First-principles data

gas-phase dissociative electron attachment e⁻ + cyclohexanone → C6H9O (SMILES O=C1[CH]CCCC1) + H⁻ by CCSD(T)//ωB97X-D3(BJ) (remark: not checked against measurements) => thermochemical threshold energy at 0 K 3.18 eV
gas-phase dissociative ionization e⁻ + SnMeCl2 → SnCl2 + CH3⁺ + 2 e⁻ by CCSD(T)//ωB97X-D3(BJ) (remark: not checked against measurements) => thermochemical threshold energy at 0 K 10.73 eV
gas-phase ion-pair formation e⁻ + IrMeF → IrMe⁺ + F⁻ + e⁻ by ωB97M-V//ωB97X-D3(BJ) (remark: not checked against measurements; a ground state's spin is unsure) => thermochemical threshold energy at 0 K 9.04 eV
the gas-phase ion-pair formation e⁻ + RhMeCl2 → RhMeCl⁺ + Cl⁻ + e⁻ by PBE0-D3(BJ)//ωB97X-D3(BJ) (remark: not checked against measurements; a ground state's spin is unsure) => thermochemical threshold energy at 0 K 8.14 eV
the gas-phase ion-pair formation e⁻ + ZnMe(vinyl) → ZnMe⁺ + C2H3⁻ + e⁻ by r2SCAN-D4//ωB97X-D3(BJ) (remark: not checked against measurements) => thermochemical threshold energy at 0 K 10.23 eV
gas-phase dissociative ionization e⁻ + GeCl3(OPh) → GeCl2(OPh)⁺ + Cl + 2 e⁻ by PBE0-D3(BJ)//ωB97X-D3(BJ) (remark: not checked against measurements) => thermochemical threshold energy at 0 K 11.78 eV
dissociative electron ionisation of an isolated HfCl₄(CO) molecule into HfCl₄⁺, neutral CO and 2 outgoing electrons by ωB97M-V//ωB97X-D3(BJ) (remark: not checked against measurements) => thermochemical threshold energy at 0 K 11.64 eV
gas-phase dissociative ionization e⁻ + BMe(NMe2)2 → BMe(NMe2) + NMe2⁺ + 2 e⁻ by ωB97M-V//ωB97X-D3(BJ) (remark: not checked against measurements; a ground state's spin is unsure; the ion is taken intact, though it has a lower isomer) => thermochemical threshold energy at 0 K 13.53 eV
gas-phase dissociative electron attachment e⁻ + GeMe2Br → GeMe2 + Br⁻ by B2GP-PLYP-D3(BJ)//ωB97X-D3(BJ) (remark: not checked against measurements; a structure keeps a stray imaginary mode) => thermochemical threshold energy at 0 K -0.64 eV
gas-phase reaction e + MoOCl₄ → MoOCl₃ + Cl⁺ + 2e by ωB97M-V//ωB97X-D3(BJ) (remark: not checked against measurements) => thermochemical threshold energy at 0 K 14.82 eV
I-loss channel forming TaCl₃⁻ in DEA to gaseous TaCl₃I by ωB97M-V//ωB97X-D3(BJ) (remark: not checked against measurements; a ground state's spin is unsure) => thermochemical threshold energy at 0 K 1.47 eV
the gas-phase dissociative electron attachment e⁻ + CFBr2 → CFBr + Br⁻ by ωB97M-V//ωB97X-D3(BJ) (remark: not checked against measurements) => thermochemical threshold energy at 0 K -1.43 eV